Calculated properties

| formula | theory | remark | Allen–Feldman thermal conductivity κAF at 300 K [W/(m·K)] | Dth at 300 K [mm²/s] |
|---|---|---|---|---|
| glassy SnO2-In2O3-ZnO-ZrO2 (20.9 mol% ZnO, 20.9 mol% ZrO2 and 16.3 mol% In2O3, balance SnO2) | r2SCAN+rVV10 | a learned potential made the glass; this method failed its lab check; its conductivities tend to be low | 0.853 | 0.339 |
| glassy Si0.58H0.42 (ρ = 1.881 g/cm³) | r2SCAN+rVV10 | a learned potential made the glass; this method failed its lab check; its conductivities tend to be low | 0.470 | 0.275 |
| glassy Zr0.87Ti0.13O2 | r2SCAN+rVV10 | a learned potential made the glass; this method failed its lab check; its conductivities tend to be low | 1.10 | 0.426 |
| glassy Al2O3-TiO2-HfO2 (39.9 mol% Al2O3 and 19.6 mol% HfO2, balance TiO2) | r2SCAN+rVV10 | a learned potential made the glass; this method failed its lab check; its conductivities tend to be low | 1.20 | 0.462 |
| amorphous In39Sn39Ga22 oxide | r2SCAN+rVV10 | a learned potential made the glass; this method failed its lab check; its conductivities tend to be low | 0.808 | 0.324 |
| amorphous Si63P25Y12 oxide | r2SCAN+rVV10 | a learned potential made the glass; this method failed its lab check; its conductivities tend to be low | 0.759 | 0.424 |
| amorphous Si76Na24 oxide | r2SCAN+rVV10 | a learned potential made the glass; the cells have voids; this method failed its lab check; its conductivities tend to be low | 0.876 | 0.486 |
| glassy Ge44Sb20Se36 | r2SCAN+rVV10 | a learned potential made the glass; this method failed its lab check; its conductivities tend to be low | 0.187 | 0.130 |
| amorphous Si57Ba33Al10 oxynitride with 16% N | r2SCAN+rVV10 | a learned potential made the glass; this method failed its lab check; its conductivities tend to be low | 0.565 | 0.318 |
| glassy Ge14Sb53Se33 | r2SCAN+rVV10 | a learned potential made the glass; this method failed its lab check; its conductivities tend to be low | 0.158 | 0.119 |
| amorphous Ta51Si35Hf14 oxide | r2SCAN+rVV10 | a learned potential made the glass; the cells have voids; this method failed its lab check; its conductivities tend to be low | 0.597 | 0.303 |
| glassy As23Ge12Sb25Se40 | r2SCAN+rVV10 | a learned potential made the glass; this method failed its lab check; its conductivities tend to be low | 0.150 | 0.111 |
| glassy Si0.66Ca0.34OxNy (N/(N+O) = 0.26) | r2SCAN+rVV10 | a learned potential made the glass; this method failed its lab check; its conductivities tend to be low | 0.895 | 0.441 |
| amorphous Si95Al5 oxynitride with 37% N | r2SCAN+rVV10 | a learned potential made the glass; this method failed its lab check; its conductivities tend to be low | 1.00 | 0.553 |
| glassy Ge42S58 | r2SCAN+rVV10 | a learned potential made the glass; this method failed its lab check; its conductivities tend to be low | 0.238 | 0.161 |
| glassy Ge45Sb17Se28Te10 | r2SCAN+rVV10 | a learned potential made the glass; this method failed its lab check; its conductivities tend to be low | 0.181 | 0.128 |